Computed values

transition-state theory on r2SCAN+rVV10 run on bare Ru(0001) surface, reaction Ru(dmpd)2 → C14H21Ru* + H* (by C-H scission; Ru(dmpd)2 = bis(2,4-dimethylpentadienyl)ruthenium) at a full inhibitor layer of (dimethylamino)trimethylsilane (bound by SiMe3(NMe2) → SiC5H14N* + ½ H2; 1.9 per nm²), 1.57 nm² cell, gas at 10 Pa (remark: not checked against measurements; an unconfirmed saddle; the inhibitors move aside, over an unknown barrier; with estimated vibrations) finished: Arrhenius E_a of the reaction from the adsorbed state at 250 °C = 0.50 eV, log₁₀ of the Arrhenius prefactor for the surface reaction starting from the adsorbed state, in s⁻¹, at 250 °C = 12.3, log10 of the forward rate constant from the adsorbed state (s⁻¹) at 250 °C = 7.5, log10(k_rev/s⁻¹) at 250 °C = 6.3, log10 of the reaction probability per impingement at T = 250 °C = -9.3
HSE06-D3(BJ)//r2SCAN+rVV10 run on amorphous Al₂O₃ surface with an OH density of 7.2 nm⁻², etch step *Al + *OH + HBr(g) → *Al-Br + H2O(g) (HBr turning OH into H2O), 1.11 nm² cell (remark: not checked against measurements; a higher saddle may lie on the way; a lower path may exist; one patch of a glass that a learned potential made; other bonds change too; the saddle covers only a later part of the step; the saddle covers only part of the step; the surface is metastable, as it has a lower form) finished: transition-state energy relative to the adsorbed products = 0.14 eV
LDA on r2SCAN+rVV10 geometries run on a free-standing (001) film of 6 cation layers cut from polar orthorhombic (Pca21) ZrO2, polar axis c, with 1 H2O taken up on each face per 27 Å² cell, faces named by its polarization as cut (remark: not checked against measurements; the film left that phase as it relaxed, and what it became depends on the search) finished: surface excess energy per unit area relative to the parent crystal and gaseous H₂O at 0 K, averaged over both sides = 0.445 J m⁻², energy with respect to the bulk monoclinic (P21/c) phase and isolated H₂O at 0 K = 163.5 meV per cation
r2SCAN run on a-In–Ga–Zn–O with cation ratio In:Ga:Zn = 2:1:2, O atom (bonded to 3 In and 1 Zn; 3.52 Å from the defect) at interstitial H (charge -1; as H on metal; nearest metals In at 1.8 Å, Zn at 1.8 Å, In at 3.0 Å, Zn at 3.1 Å and Zn at 3.2 Å) (remark: such values missed their lab check; a learned potential made the glass; usually not the lowest form at this charge) finished: C_Q(¹⁷O) = 3.80 MHz, EFG asymmetry parameter η = 0.58
HSE06 on r2SCAN+rVV10 geometries run on Mg-Ti codoped zincblende AlN with 4.17% and 4.17% of the cations replaced, respectively, stress-free, one quasi-random Al44Mg2Ti2N48 cell (remark: not checked against measurements) finished: energy above the wurtzite phase = 66.2 meV per formula unit
r2SCAN run on glassy Ga₂O₃, Ga atom (neighbours O at 1.84, 1.85, 1.87 and 1.89 Å; nearest metal Ga at 2.93 Å; 4.32 Å from the defect) at an O vacancy (charge +1; the missing O was bonded to 3 Ga; nearest metals Ga at 1.7 Å, Ga at 2.1 Å, Ga at 2.4 Å, Ga at 3.2 Å and Ga at 3.4 Å) (remark: not checked against measurements; a learned potential made the glass; this method's Ga and In couplings were 30 to 70% too small in two measured radicals; the isotropic part lacks core polarization; this form is never the stable one in HSE06) finished: a_iso for ⁶⁹Ga = 62.0 MHz, smallest-magnitude principal component of the ⁶⁹Ga HFC tensor = 60.1 MHz, ⁶⁹Ga hyperfine coupling A_yy (intermediate-magnitude principal value) = 60.5 MHz, largest-magnitude principal value of the ⁶⁹Ga hyperfine tensor = 65.5 MHz
r2SCAN run on WC [P-6m2, no. 187], vacancy-mediated Na diffusion, on W's site, paired with a vacancy of W finished: Bader charge on Na at the saddle point = 0.75 e, magnetic moment of Na at the transition state = 0.0 μ_B, transition-state relaxation volume = 0.1 Å3, d_min(Na-C) at the TS = 2.19 angstrom, d_min(Na-W) at the TS = 2.47 angstrom
DD-RSH-CAM run on 2H-WSe₂, substitutional Si on the Se site (SiSe) finished: ZPL position for electron capture by a center of charge 0 = 0.92 eV, relaxation energy for electron capture in charge state 0 = 0.27 eV, mean phonon energy E_ph for capture of an electron by the 0 charge state = 34 meV, lower bound on the electron–phonon coupling strength (Huang–Rhys S) for electron capture at defect charge 0 = 7.7, classical electron capture barrier for charge state 0 = 0.40 eV, E_em (radiative e⁻ capture, initial charge 0) = 0.65 eV
DD-PBE0 run on substitutional N on the O site in amorphous In-Zn-O (In:Zn = 5:1), Fermi level at the conduction band minimum, against ½N2 and ½O2 (remark: a learned potential made the glass; not checked against measurements, and a related check on crystals missed) finished: standard deviation of the defect formation energy across sites (q = +1) = 0.43 eV, standard deviation of the defect formation energy across sites (q = -1) = 0.26 eV
r2SCAN+rVV10 on rescaled rev-vdW-DF2 geometries run on Mg_Si in δ-Ni₂Si(100) (Ni termination, depth 0.6 Å), axes b < a < c (remark: the same calculation in rev-vdW-DF2 missed its lab check on pure metals; the clean slab may be magnetic) finished: substitutional energy of Mg at the Si site (μ_Mg and μ_Si from the pure solids) = 1.60 eV
HSE06 on r2SCAN geometries run on a-Ga-Zn-O (cation ratio Ga:Zn = 1:5), O atom (bonded to 1 Ga and 2 Zn; to 1 Ga and 3 Zn without the defect; 3.82 Å from the defect) at interstitial H (charge +1; as a hydroxyl; nearest metals Zn at 2.3 Å, Zn at 2.4 Å, Zn at 2.5 Å, Zn at 2.7 Å and Zn at 2.7 Å) (remark: such values missed their lab check; a learned potential made the glass; includes a lasting rearrangement of the glass) finished: C_Q(¹⁷O) = 4.86 MHz
r2SCAN with semicore states run on amorphous In-Ga-Zn oxide (In:Ga:Zn = 1:3:2), O atom (bonded to 2 In and 2 Zn at 1.95 to 2.19 Å), defect-free, quenched sample 3 (remark: such values missed their lab check; a learned potential made the glass; the sign means little, as η is near 1) finished: C_Q(¹⁷O) = 1.76 MHz
rev-vdW-DF2 run on CH₃CH₂CH₂(ads) on IrSi(011) (b < a < c setting) with outermost Si layer finished: adsorbate net charge from Bader charge analysis = -0.61 e, ΔΦ_ads at an area of 1.57 nm² per adsorbate = -0.17 eV, harmonic ν_max of the adsorbate = 3005 1/cm
RPBE run on two layers of pseudomorphic Cu on Rh(111) (remark: the program warned about an electronic state; the added element's arrangement is assumed) finished: vacuum work function = 4.34 eV
rev-vdW-DF2//r2SCAN+rVV10 run on β-Si3N4(0001) with 6.0 NH2 and 6.0 NH per nm², etch step (*N)2SiF2 + HCOOH(g) → (*N)SiF2(OCHO) + *NH (HCOOH breaking the Si-N back bond; once the site has reacted with 1 HF; the site also has a dative bond to *NH2), 1.50 nm² cell (remark: not checked against measurements; other bonds change too) finished: energy change on forming the product from the separated reactants = -0.64 eV, reaction energy ΔE at the best site identified (product minus isolated reactants) = -0.97 eV
rev-vdW-DF2//r2SCAN+rVV10 run on O-adsorbed NiAl(110) (θ = 1.1 O/nm², initially adsorbate-free surface), removal of one surface atom as Ni(g), 0.92 nm² cell (remark: not checked against measurements; an upper bound) finished: E_removal (easiest site found, any ligands from the surface) = 5.40 eV
r2SCAN run on wurtzite GaN [P63mc], Zn on Ga's site next to interstitial H, charge 0, C3v symmetry, local vibrational mode: the 3rd highest of 3, mostly of atoms other than the defect's H, in a phonon gap (remark: its lab check passed, but had no case like this) finished: harmonic wavenumber = 504 1/cm, harmonic wavenumber with deuterium substituted for the hydrogen atom of the defect = 494 1/cm, harmonic LVM frequency for ¹⁵N instead of ¹⁴N at one nitrogen located 1.01 Å from the defect hydrogen = 492 1/cm
transition-state theory on r2SCAN+rVV10 run on Si₄₄N₆₂H₂₆ supercell representing amorphous SiN:H with 20 at% H, reaction Si-N + H2 → Si-H + H-N of one molecule with one Si-N bond, at one 1.75 Å bond picked for a low transition state, with the attacked Si bonded to 4 N, and the leaving N to 3 Si at angles of 116° and 133° to the bond (remark: not checked against measurements; the glass is a bond-switching model; other bonds change too; the attacked bond doesn't fully break; no tunnelling or back reaction) finished: log10 prefactor (s⁻¹, incl. ZPE term, 900 °C) = 12.0
PBEsol ΔSCF on r2SCAN+rVV10 geometries run on pristine Pd(111), N atom (in C2H6N; bonded to 2 C, and to 2 Pd of the surface) of the adsorbed product of the step SiMe3(NMe2) → SiMe3* + NMe2*, coverage 0.95 per nm² (remark: its lab check passed, but had no case like this; the product may have lower forms) finished: N 1s binding energy (referenced to the Fermi level, calibrated to one measured line) = 398.20 eV
PBE0-D3(BJ)/SMD//B3LYP-D4 run on the aqueous cleavage of the Si-O bond of SiF3-OSi(OH)2F (a cluster model of SiO2) by HF2⁻, 3 further explicit waters, etchant at 1 mol/L, associative path (remark: this method missed its lab check) finished: free energy of the Si–O bond-breaking transition state TS4 relative to the isolated reactants at 25 °C = -27.6 kJ/mol, Gibbs free energy of the product complex relative to the separated reactants at 25 °C = -45.6 kJ/mol
DD-r2SCAN run on 4H-SiC, substitutional Au on the Si site (AuSi), in its lowest form at each charge (remark: not checked against measurements) finished: relaxation volume in charge state -1 with the Fermi level at the valence band maximum = 9.5 Å3, ΔV_rel (q = -1, E_F = E_C) = 9.1 Å3, strain derivative of the defect formation energy, dE_f/dε, for biaxial tension in the (001) plane, q = -1, E_F at the VBM = -144 meV/%, formation energy strain slope, uniaxial tension ∥ [100], q = -1, E_F − E_VBM = 0 = -58 meV/%
r2SCAN-D4//ωB97X-D3(BJ) run on gas-phase dissociative ionization e⁻ + IrMeF2 → IrF2⁺ + CH3 + 2 e⁻ (remark: not checked against measurements) finished: thermodynamic threshold (T = 0 K) = 12.90 eV
r2SCAN+rVV10//rev-vdW-DF2 run on *Hf(NH)Cl₃ → *HfNCl₃ + *H on the Hf/N-terminated HfN(100) facet (remark: the same calculation in rev-vdW-DF2 missed its lab check; the program warned about an electronic state) finished: activation energy from the adsorbed reactant = 1.82 eV
one-shot HSE06 on r2SCAN+rVV10 orbitals and geometries run on unsupported 8-cation-layer (101) slab cleaved from ferroelectric o-HfO₂ (Pca21), polar axis c, with 1 × (O replaced by 2 Cl) on each face per 36 Å² cell, faces named by its polarization as cut (remark: not checked against measurements; the film left that phase as it relaxed, and what it became depends on the search) finished: surface excess energy per unit area, averaged over the top and bottom surfaces and referenced to the crystal and free HCl and H₂O at 0 K = 0.558 J m⁻², excess energy over the bulk monoclinic (P21/c) polymorph and free HCl and H₂O molecules at 0 K = 230.4 meV per cation, oxygen-to-chlorine substitution energy of the bare film per O replaced by 2 Cl (reactant HCl, byproduct H₂O, negative if favorable) = -3.119 eV
PBEsol ΔSCF on r2SCAN+rVV10 geometries run on clean c-TaN(100) with a distorted structure, F atom (bonded to Mo; 3.4 Å above the adsorbate-free surface's top heavy atom) of intact adsorbed MoF6, coverage 0.65 per nm² (remark: not checked against measurements; the thin slab distorts; the surface is metastable, as it has a lower form; the slab is probably too thin, so it may be 0.4 eV off; at best metastable, as a reacted form is lower) finished: F 1s XPS chemical shift referenced to F bonded to Mo in the free MoF₆ molecule after addition of the adsorbate-free surface's work function = -6.69 eV
HSE06 on r2SCAN geometries run on a-In–Ga–Zn–O with cation ratio In:Ga:Zn = 1:1:2, In atom (neighbours O at 2.02, 2.06 and 2.06 Å; H at 1.79 Å; nearest metal Ga at 3.16 Å; 1.79 Å from the defect) at an O vacancy holding two H (charge 0; as two H on metals; the missing O was bonded to 1 In, 1 Ga and 2 Zn; nearest metals In at 1.9 Å, Zn at 2.4 Å, Zn at 2.4 Å, Ga at 2.7 Å and Zn at 3.4 Å) (remark: such values missed their lab check, which had only other elements; a learned potential made the glass; includes a lasting rearrangement of the glass) finished: nuclear quadrupole interaction constant C_Q(¹¹⁵In) = -202 MHz, EFG asymmetry parameter η = 0.78
B2GP-PLYP-D3(BJ)//ωB97X-D3(BJ) run on gaseous ReI4, name: rhenium tetraiodide finished: electronic energy of the S = 1/2 state relative to the S = 3/2 state = 0.03 eV
HSE06 run on ceria (CeO2) [Fm-3m], C on Ce's site finished: shortest C–O bond length, q = +4 = 1.26 angstrom, magnitude of the C displacement from its lattice site for defect charge +4 = 1.41 angstrom, shortest C–O bond length, q = 0 = 1.27 angstrom, magnitude of the C displacement from its lattice site for defect charge 0 = 1.42 angstrom
r2SCAN+rVV10 run on Si(100)-(2×1), with one F on each dimer atom, etch step (*Ge)2(*SiF)SiF + HF(g) → (*Ge)(*SiF)SiF2 + *GeH (HF breaking the Si-Ge back bond; Ge in place of two of the site's Si neighbours), 1.18 nm² cell (remark: its k-points omit Γ, so the gap may be too wide) finished: E_HOMO − E_vac of the slab before reaction = -6.71 eV, lowest unoccupied level of the slab relative to the vacuum level before reaction = -5.28 eV
r2SCAN run on Ca-Ti codoped zincblende AlN with 16.7% and 16.7% of the cations replaced, respectively, stress-free, one quasi-random Al32Ca8Ti8N48 cell (remark: not checked against measurements) finished: lattice parameter a = 4.548 angstrom
DD-RSH-CAM run on ZnInGaO₄ [R3m, no. 160], substitutional Mn on the Zn site (MnZn) (remark: this method missed its lab check on levels) finished: free-to-bound emission linewidth at room temperature (hole capture in charge state 0) = 0.79 eV
r2SCAN + Kubo-Greenwood on PBEsol geometries run on IrAl [Pm-3m, no. 221], hydrogen atoms inserted at random interstitial positions, 2.8 per 100 lattice sites, atoms at rest, averaged over directions (remark: not checked against measurements; the extrapolation to zero broadening is over 20% unsure; spin-orbit coupling, which is left out, would probably raise it) finished: residual electrical resistivity = 23.8 micro-ohm cm, residual resistivity per unit defect concentration = 8.4 μΩ cm per % of sites